Calculations on BeScAlO4 (Pnma) with DD-RSH-CAM yield a theoretical DD-RSH-CAM Eg(min. direct) − Eg(fundamental) of 0.00 eV. With DD-RSH-CAM with spin-orbit coupling, we obtain for SiTe2 (R3) a theoretical DD-RSH-CAM Eg(min. direct) − Eg(fundamental) of 0.19 eV. Calculations on GaAl4As5 (I-4) with DD-RSH-CAM with spin-orbit coupling yield a theoretical DD-RSH-CAM Eg(min. direct) − Eg(fundamental) of 0.57 eV. With DD-RSH-CAM with spin-orbit coupling, we obtain for monoclinic copper germanium sulfide a theoretical DD-RSH-CAM Eg(min. direct) − Eg(fundamental) of 0.00 eV.